With rev-vdW-DF2, we obtain for the band of the wag of GeH2 bonded to Ge (one mode per cell) at the reacting site after the step Ge2H6(g) → Ge2H5* + H* (at neighbouring atoms of two dimers in one row (bare Si and bare Si)) on clean Si(001)-2×1 (2.4 nm² cell) (remark: not checked against measurements; the product may have lower forms) an absolute IR intensity A per cell (E-field perpendicular to the surface) of 22 km/mol.